{"compound": "monoclinic Bi3Pd2Sr2(100) surface", "space_group": "C2/m", "system": "t_film = 5.3 Å", "method": "r2SCAN+SOC", "density of electronic states g(E) within roughly 0.2 eV on either side of the Fermi level [states/eV per atom]": 0.285}